reaction Hf(NH2)(Cp)* → HfCp(NH)* + H* on Hf/N-terminated HfN(100) / harmonic transition-state theory on r²SCAN+rVV10//rev-vdW-DF2 (remark: the same calculation in rev-vdW-DF2 missed its lab check on barriers; the barrier may be too low, as DFT didn't follow the whole path) / log₁₀ of the forward rate constant kf (s⁻¹) at 200 °C: 6.2 / log₁₀ of the forward rate constant kf (s⁻¹) at 300 °C: 7.4 / log₁₀ of the forward rate constant kf (s⁻¹) at 400 °C: 8.2 / log10(k_rev/s⁻¹) at 300 °C, per site at unit coverages: 2.0
fluorinated bixbyite In2O3(111) (3.4 bridging F nm⁻²), recoil ejection of F from the surface, F atom 0.32 Å below the topmost atom, with 3 F-In bonds to the surface, 6.236 eV recoil along the outward surface normal, 1.78 nm² cell, 0 K, single trajectory / r²SCAN molecular dynamics / peak pull-back force F_max(F): 2.74 eV/Å / upward displacement of the F atom at maximum force: 0.98 Å / polar angle of the outgoing velocity as the F comes free: 9 degrees / E∥ of F as it clears the surface: 0.03 eV / substrate kinetic energy as the fluorine atom escapes from the surface: 0.28 eV / largest slab-atom displacement at the moment the ejected F comes clear: 0.28 Å
4H-silicon carbide, (Cl(C)–N(C)) defect complex, 4H polytype, charge -1, spin 1/2, on the hexagonal site of C and the hexagonal site of C, about C1 symmetry, nucleus: Si with 4 C at 1.88 to 1.89 Å, 2.68 Å from the atom with the most spin / r²SCAN on HSE06 geometries (remark: rough, as it's sensitive to the k-mesh; the isotropic part lacks core polarization) / ²⁹Si isotropic hyperfine coupling constant: -27.7 MHz / axial component b of the ²⁹Si hyperfine tensor (A∥ = a + 2b): -1.25 MHz
clean AlN(0001)-2×2 with Al adatoms, reaction Si2H6(g) → SiH3* + SiH3* (dissociative adsorption; SiH3 goes to the Al adatom and SiH3 to the Al rest atom) at an adatom and the nearest rest atom (bare Al and bare Al), 1.00 nm² cell / rev-vdW-DF2//r²SCAN+rVV10 (remark: not checked against measurements; one fragment hasn't reached its own site; other bonds change too; the product isn't quite the equation's) / ΔE from reactants at infinite separation to product: -1.72 eV
In-Ga-O in the amorphous phase (In:Ga at. ratio 1:2), O atom (bonded to 3 Ga; 2.51 Å from the defect) at an O vacancy with one H 3.6 Å away (charge -1; as H on metal; the missing O was bonded to 1 In and 2 Ga; the metals nearest to the vacant site are In at 1.5 Å, Ga at 1.7 Å, In at 2.5 Å, Ga at 3.0 Å and Ga at 3.3 Å) / LAK on r²SCAN geometries (remark: such values missed their lab check; a learned potential made the glass; metals trap two of the electrons, and in HSE06 such forms are almost never as stable as charge +1) / electric quadrupole coupling constant C_Q of the O-17 nucleus: 4.60 MHz
SiH4 adsorbed on Si-terminated tetragonal MoSi2(112) precovered with 6.5 Br per nm², 1.24 nm² cell / rev-vdW-DF2 (remark: the surface itself rearranges; the layer has a lower arrangement that the search missed) / total net Bader charge summed over the adsorbate atoms: -0.01 e / adsorption-induced work function change: 0.00 eV / highest harmonic vibrational frequency of the adsorbate: 2187 1/cm
monoclinic zirconia (space group P21/c, #14), (Ti(Zr)–V(O)) defect complex, charge 0, spin 1, on the O site with 3 Zr at a mean 2.09 Å, about C1 symmetry, nucleus: O with 4 Zr at 2.10 to 2.28 Å, 4.92 Å from the atom with the most spin / HSE06 / oxygen-17 hyperfine interaction tensor eigenvalue closest to zero: -2.27 MHz / ¹⁷O HFC principal value Aii (second largest in magnitude): -2.40 MHz / largest-magnitude principal value of the ¹⁷O hyperfine tensor: -4.07 MHz / core-polarisation term of the isotropic ¹⁷O HFCC: 0.33 MHz
Al0.25Ga0.75N grown pseudomorphically on GaN(0001), N vacancy (charge 0; spin moment 1 μB; 1.0 Å into the Al0.25Ga0.75N from the interface at the Ga face (0001) of GaN; nearest its centre are Ga at 1.9 Å, Ga at 1.9 Å and Ga at 1.9 Å) in a stack / PBEsol on HSE06 geometries (remark: atoms' shifts narrowly missed their lab check; one small model of the interface; the alloy is an ordered stand-in) / defect-induced Ga 2p core-level binding energy shift (initial-state approximation, mean of 4 atoms at 1.9 Å from the defect centre): 0.35 eV / defect-induced N 1s core-level binding energy shift (initial-state approximation, mean of 5 atoms at 3.1 Å from the defect centre): 0.14 eV / defect-induced initial-state Al 2p core-level shift for one atom 3.2 Å from the defect center: -0.01 eV / defect-induced N 1s core-level binding energy shift (initial-state approximation, mean of 6 atoms at 3.2 Å from the defect centre): 0.01 eV / defect-induced initial-state N 1s core-level shift for one atom 3.3 Å from the defect center: -0.05 eV